{"compound": "amorphous gallium-zinc oxide (5:1 Ga:Zn)", "system": "O atom (bonded to 2 Ga and 1 Zn; 2.69 Å from the defect) at an O vacancy with one H 2.2 Å away (charge -1; as H on metal; the missing O was bonded to 2 Ga and 1 Zn; the metals nearest to the vacant site are Ga at 1.4 Å, Ga at 1.6 Å, Zn at 2.4 Å, Ga at 2.7 Å and Zn at 3.1 Å)", "method": "HSE06 on r2SCAN geometries", "remark": "such values missed their lab check; a learned potential made the glass; metals trap two of the electrons", "nuclear quadrupole coupling constant C_Q of ¹⁷O [MHz]": 5.69}
{"compound": "amorphous indium-zinc oxide (2:1 In:Zn)", "system": "O atom (bonded to 3 In and 1 Zn; 3.71 Å from the defect) at interstitial H (charge +1; as a hydroxyl; nearest metals Zn at 2.3 Å, Zn at 2.4 Å, In at 2.7 Å, Zn at 2.9 Å and In at 2.9 Å)", "method": "HSE06 on r2SCAN geometries", "remark": "such values missed their lab check; a learned potential made the glass", "nuclear quadrupole coupling constant C_Q of ¹⁷O [MHz]": 3.67}
{"compound": "amorphous In-Ga-Zn oxide (In:Ga:Zn = 1:4:1)", "system": "O atom (bonded to 2 Ga and 1 Zn; 3.59 Å from the defect) at interstitial H (charge -1; as a hydroxyl; nearest metals In at 2.4 Å, Ga at 2.5 Å, Ga at 2.7 Å, In at 2.8 Å and In at 2.8 Å)", "method": "LAK on r2SCAN geometries", "remark": "such values missed their lab check; a learned potential made the glass; metals trap two of the electrons, and in HSE06 such forms are almost never as stable as charge +1; includes a lasting rearrangement of the glass", "nuclear quadrupole coupling constant C_Q of ¹⁷O [MHz]": 5.39}
{"compound": "amorphous Ga2O3", "system": "O atom (bonded to 3 Ga; 3.76 Å from the defect) (the lower in coupling of 2 such) at interstitial H (charge +1; as a hydroxyl; nearest metals Ga at 2.4 Å, Ga at 2.4 Å, Ga at 2.6 Å, Ga at 2.7 Å and Ga at 3.4 Å)", "method": "LAK on r2SCAN geometries", "remark": "such values missed their lab check; a learned potential made the glass", "nuclear quadrupole coupling constant C_Q of ¹⁷O [MHz]": 4.46}
{"compound": "amorphous In-Ga oxide (In:Ga = 1:5)", "system": "O atom (bonded to 1 In and 2 Ga; 2.80 Å from the defect) at interstitial H (charge -1; as H on metal; nearest metals Ga at 1.6 Å, Ga at 2.9 Å, In at 3.4 Å, In at 3.4 Å and Ga at 3.5 Å)", "method": "DFT-r2SCAN", "remark": "such values missed their lab check; a learned potential made the glass; usually not the lowest form at this charge", "nuclear quadrupole coupling constant C_Q of ¹⁷O [MHz]": 5.49, "quadrupolar asymmetry": 0.33}
{"compound": "amorphous phase of In-Ga-Zn-O with 1:2:1 cation stoichiometry", "system": "O atom (neighbours Ga at 1.79 Å (which has 4 O), Zn at 1.94 Å (4 O), Ga at 2.00 Å (4 O); 2.64 Å from the defect) at interstitial H (charge -1; as H on metal; nearest metals Ga at 1.6 Å, Ga at 2.7 Å, Zn at 2.7 Å, Zn at 3.0 Å and Zn at 3.3 Å)", "method": "HSE06 on r2SCAN geometries", "remark": "such values missed their lab check; a learned potential made the glass; usually not the lowest form at this charge", "nuclear quadrupole coupling constant C_Q of ¹⁷O [MHz]": 5.41, "quadrupolar asymmetry": 0.71}
{"compound": "amorphous gallium-zinc oxide (2:1 Ga:Zn)", "system": "O atom (bonded to 3 Ga at 1.85 to 1.97 Å) (the lower in coupling of 2 such), defect-free, quenched sample 3", "method": "HSE06 on r2SCAN geometries", "remark": "such values missed their lab check; a learned potential made the glass", "nuclear quadrupole coupling constant C_Q of ¹⁷O [MHz]": 4.43}
{"compound": "amorphous gallium-zinc oxide (1:5 Ga:Zn)", "system": "O atom (bonded to 4 Zn; 3.26 Å from the defect) at an O vacancy holding two H (charge 0; as two H on metals; the missing O was bonded to 4 Zn; nearest metals Zn at 2.0 Å, Zn at 2.1 Å, Zn at 2.4 Å, Zn at 2.8 Å and Zn at 2.9 Å)", "method": "LAK on r2SCAN geometries", "remark": "such values missed their lab check; a learned potential made the glass; includes a lasting rearrangement of the glass", "nuclear quadrupole coupling constant C_Q of ¹⁷O [MHz]": 1.87}
{"compound": "amorphous phase of In-Ga-Zn-O with 1:3:6 cation stoichiometry", "system": "O atom (bonded to 1 Ga and 2 Zn; 2.77 Å from the defect) at interstitial H (charge +1; as a hydroxyl; nearest metals Zn at 2.3 Å, Zn at 2.4 Å, Ga at 2.5 Å, Zn at 2.6 Å and Ga at 2.7 Å)", "method": "HSE06 on r2SCAN geometries", "remark": "such values missed their lab check; a learned potential made the glass", "nuclear quadrupole coupling constant C_Q of ¹⁷O [MHz]": 4.07}
{"compound": "amorphous indium-zinc oxide (5:1 In:Zn)", "system": "O atom (bonded to 3 In and 1 Zn; 2.59 Å from the defect) at an O vacancy holding one H (charge +1; as H on metal; the missing O was bonded to 2 In and 1 Zn; nearest metals Zn at 1.9 Å, In at 2.2 Å, In at 2.6 Å, Zn at 2.7 Å and In at 3.3 Å)", "method": "HSE06 on r2SCAN geometries", "remark": "such values missed their lab check; a learned potential made the glass; includes a lasting rearrangement of the glass; the sign means little, as η is near 1", "nuclear quadrupole coupling constant C_Q of ¹⁷O [MHz]": -0.72}
{"compound": "amorphous gallium-zinc oxide (1:2 Ga:Zn)", "system": "O atom (bonded to 1 Ga and 2 Zn; to 1 Ga and 3 Zn without the defect; 2.89 Å from the defect) at interstitial H (charge +1; as a hydroxyl; nearest metals Zn at 2.4 Å, Zn at 2.5 Å, Zn at 2.6 Å, Zn at 3.2 Å and Zn at 3.2 Å)", "method": "LAK on r2SCAN geometries", "remark": "such values missed their lab check; a learned potential made the glass", "nuclear quadrupole coupling constant C_Q of ¹⁷O [MHz]": 5.26}
{"compound": "amorphous phase of In-Ga-Zn-O with 4:1:1 cation stoichiometry", "system": "O atom (bonded to 2 In and 1 Ga at 1.83 to 2.19 Å), defect-free, quenched sample 7", "method": "DFT-r2SCAN", "remark": "such values missed their lab check; a learned potential made the glass", "nuclear quadrupole coupling constant C_Q of ¹⁷O [MHz]": 3.73, "quadrupolar asymmetry": 0.78}
{"compound": "amorphous phase of In-Ga-Zn-O with 5:1:3 cation stoichiometry", "system": "O atom (bonded to 2 In and 1 Zn; 2.90 Å from the defect) at an O vacancy holding one H (charge -1; as H on metal; the missing O was bonded to 4 In; nearest metals In at 1.7 Å, In at 1.8 Å, In at 2.2 Å, In at 2.4 Å and Zn at 3.2 Å)", "method": "HSE06 on r2SCAN geometries", "remark": "such values missed their lab check; a learned potential made the glass; it may ionize in a larger cell; metals trap two of the electrons, and in HSE06 such forms are almost never as stable as charge +1; the sign means little, as η is near 1", "nuclear quadrupole coupling constant C_Q of ¹⁷O [MHz]": 4.66}
{"compound": "amorphous In-Zn oxide (In:Zn = 1:5)", "system": "O atom (bonded to 4 Zn; 3.15 Å from the defect) at an O vacancy (charge 0; the missing O was bonded to 4 Zn; nearest metals Zn at 1.7 Å, Zn at 1.8 Å, Zn at 1.9 Å, Zn at 2.1 Å and Zn at 3.2 Å)", "method": "HSE06 on r2SCAN geometries", "remark": "such values missed their lab check; a learned potential made the glass; it may ionize in a larger cell", "nuclear quadrupole coupling constant C_Q of ¹⁷O [MHz]": -3.07}
{"compound": "amorphous indium-zinc oxide (1:1 In:Zn)", "system": "O atom (bonded to 2 In and 2 Zn; 2.47 Å from the defect) at interstitial H (charge -1; as H on metal; nearest metals Zn at 1.6 Å, In at 2.0 Å, In at 2.7 Å, Zn at 2.7 Å and Zn at 2.8 Å)", "method": "HSE06 on r2SCAN geometries", "remark": "such values missed their lab check; a learned potential made the glass; usually not the lowest form at this charge; includes a lasting rearrangement of the glass", "nuclear quadrupole coupling constant C_Q of ¹⁷O [MHz]": -1.37}
{"compound": "amorphous In-Ga-Zn oxide (In:Ga:Zn = 3:2:1)", "system": "O atom (bonded to 3 In and 1 Ga; 3.96 Å from the defect) at interstitial H (charge +1; as a hydroxyl; nearest metals Zn at 2.3 Å, Ga at 2.4 Å, In at 2.6 Å, Ga at 3.0 Å and In at 3.0 Å)", "method": "HSE06 on r2SCAN geometries", "remark": "such values missed their lab check; a learned potential made the glass", "nuclear quadrupole coupling constant C_Q of ¹⁷O [MHz]": 2.73}
{"compound": "amorphous indium-gallium oxide (2:1 In:Ga)", "system": "O atom (of a hydroxyl; neighbours Ga at 2.09 Å (which has 6 O), In at 2.14 Å (4 O), In at 2.26 Å (6 O); H at 0.990 Å; 0.99 Å from the defect) at two interstitial H from a split H2 (charge 0; as one H on metal and a hydroxyl; the metals nearest to either H are In at 1.8 Å, Ga at 2.6 Å, In at 2.7 Å, In at 2.7 Å and In at 2.8 Å)", "method": "HSE06 on r2SCAN geometries", "remark": "such values missed their lab check; a learned potential made the glass", "nuclear quadrupole coupling constant C_Q of ¹⁷O [MHz]": -4.62, "quadrupolar asymmetry": 0.25}
{"compound": "amorphous indium-gallium oxide (1:2 In:Ga)", "system": "O atom (bonded to 3 Ga; 2.89 Å from the defect) at an O vacancy holding one H (charge -1; as H on metal; the missing O was bonded to 3 Ga; nearest metals Ga at 1.9 Å, Ga at 2.1 Å, Ga at 2.4 Å, Ga at 2.7 Å and Ga at 3.4 Å)", "method": "DFT-r2SCAN", "remark": "such values missed their lab check; a learned potential made the glass; it may ionize in a larger cell; metals trap two of the electrons, and in HSE06 such forms are almost never as stable as charge +1", "nuclear quadrupole coupling constant C_Q of ¹⁷O [MHz]": 5.56, "quadrupolar asymmetry": 0.30}
{"compound": "amorphous phase of In-Ga-Zn-O with 2:3:1 cation stoichiometry", "system": "O atom (bonded to 1 In, 1 Ga and 1 Zn; 3.17 Å from the defect) at an O vacancy (charge 0; the missing O was bonded to 2 In and 2 Ga; nearest metals Ga at 1.7 Å, In at 1.9 Å, Ga at 2.6 Å, In at 2.7 Å and Ga at 3.6 Å)", "method": "LAK on r2SCAN geometries", "remark": "such values missed their lab check; a learned potential made the glass", "nuclear quadrupole coupling constant C_Q of ¹⁷O [MHz]": 5.28}
{"compound": "amorphous phase of In-Ga-Zn-O with 2:1:2 cation stoichiometry", "system": "O atom (bonded to 2 In and 1 Ga; 3.25 Å from the defect) at an O vacancy with one H 3.5 Å away (charge -1; as H on metal; the missing O was bonded to 1 In, 1 Ga and 1 Zn; the metals nearest to the vacant site are Zn at 1.7 Å, In at 1.9 Å, In at 2.4 Å, Zn at 3.3 Å and In at 3.4 Å)", "method": "DFT-r2SCAN", "remark": "such values missed their lab check; a learned potential made the glass; it may ionize in a larger cell; metals trap two of the electrons, and in HSE06 such forms are almost never as stable as charge +1", "nuclear quadrupole coupling constant C_Q of ¹⁷O [MHz]": 4.82, "quadrupolar asymmetry": 0.83}
{"compound": "amorphous In-Ga-Zn oxide (In:Ga:Zn = 2:1:1)", "system": "O atom (bonded to 2 Ga and 2 Zn; 2.82 Å from the defect) at an O vacancy with one H 3.1 Å away (charge -1; as H on metal; the missing O was bonded to 1 Ga and 2 Zn; the metals nearest to the vacant site are Zn at 1.6 Å, Ga at 1.6 Å, Zn at 2.2 Å, Zn at 2.6 Å and In at 3.3 Å)", "method": "DFT-r2SCAN", "remark": "such values missed their lab check; a learned potential made the glass; the structure isn't a minimum in HSE06; it may ionize in a larger cell; metals trap two of the electrons, and in HSE06 such forms are almost never as stable as charge +1", "nuclear quadrupole coupling constant C_Q of ¹⁷O [MHz]": 2.00, "quadrupolar asymmetry": 0.78}
{"compound": "amorphous In-Ga-Zn oxide (In:Ga:Zn = 2:1:3)", "system": "O atom (bonded to 2 In and 1 Zn; to 2 In and 2 Zn without the defect; 3.10 Å from the defect) at interstitial H (charge +1; as a hydroxyl; nearest metals Zn at 2.5 Å, Zn at 2.5 Å, Zn at 2.6 Å, In at 2.7 Å and In at 3.2 Å)", "method": "HSE06 on r2SCAN geometries", "remark": "such values missed their lab check; a learned potential made the glass; includes a lasting rearrangement of the glass", "nuclear quadrupole coupling constant C_Q of ¹⁷O [MHz]": -4.01}
{"compound": "amorphous indium-gallium oxide (3:1 In:Ga)", "system": "O atom (bonded to 3 In and 1 Ga; 3.33 Å from the defect) at interstitial H (charge -1; as a hydroxyl; nearest metals In at 2.6 Å, In at 2.6 Å, In at 2.7 Å, In at 2.7 Å and In at 3.1 Å)", "method": "HSE06 on r2SCAN geometries", "remark": "such values missed their lab check; a learned potential made the glass; metals trap two of the electrons, and in HSE06 such forms are almost never as stable as charge +1; includes a lasting rearrangement of the glass", "nuclear quadrupole coupling constant C_Q of ¹⁷O [MHz]": 2.22}
{"compound": "amorphous phase of In-Ga-Zn-O with 3:1:1 cation stoichiometry", "system": "O atom (bonded to 3 In and 1 Ga; 2.74 Å from the defect) at interstitial H (charge -1; as a hydroxyl; nearest metals In at 2.4 Å, In at 2.7 Å, In at 2.7 Å, In at 3.0 Å and Ga at 3.2 Å)", "method": "HSE06 on r2SCAN geometries", "remark": "such values missed their lab check; a learned potential made the glass; the structure isn't a minimum in HSE06; it may ionize in a larger cell; metals trap two of the electrons, and in HSE06 such forms are almost never as stable as charge +1", "nuclear quadrupole coupling constant C_Q of ¹⁷O [MHz]": -2.17}
{"compound": "amorphous phase of In-Ga-Zn-O with 10:1:1 cation stoichiometry", "system": "O atom (bonded to 3 In at 2.06 to 2.24 Å), defect-free, quenched sample 6", "method": "HSE06 on r2SCAN geometries", "remark": "such values missed their lab check; a learned potential made the glass", "nuclear quadrupole coupling constant C_Q of ¹⁷O [MHz]": -3.93}
{"compound": "amorphous indium-gallium oxide (1:1 In:Ga)", "system": "O atom (bonded to 1 In and 2 Ga at 1.85 to 2.16 Å), defect-free, quenched sample 8", "method": "HSE06 on r2SCAN geometries", "remark": "such values missed their lab check; a learned potential made the glass; the sign means little, as η is near 1", "nuclear quadrupole coupling constant C_Q of ¹⁷O [MHz]": 4.84}
{"compound": "amorphous indium-zinc oxide (1:3 In:Zn)", "system": "O atom (bonded to 2 In and 2 Zn; 2.83 Å from the defect) at an O vacancy (charge 0; the missing O was bonded to 2 In and 1 Zn; nearest metals Zn at 1.2 Å, In at 1.9 Å, In at 2.1 Å, Zn at 3.2 Å and Zn at 3.4 Å)", "method": "LAK on r2SCAN geometries", "remark": "such values missed their lab check; a learned potential made the glass", "nuclear quadrupole coupling constant C_Q of ¹⁷O [MHz]": 3.83}
{"compound": "amorphous phase of In-Ga-Zn-O with 1:3:2 cation stoichiometry", "system": "O atom (bonded to 2 In and 1 Ga; 2.82 Å from the defect) at an O vacancy holding one H (charge +1; as H on metal; the missing O was bonded to 2 In, 1 Ga and 1 Zn; nearest metals In at 2.0 Å, Zn at 2.1 Å, In at 2.4 Å, Ga at 3.0 Å and Ga at 3.3 Å)", "method": "LAK on r2SCAN geometries", "remark": "such values missed their lab check; a learned potential made the glass", "nuclear quadrupole coupling constant C_Q of ¹⁷O [MHz]": 4.80}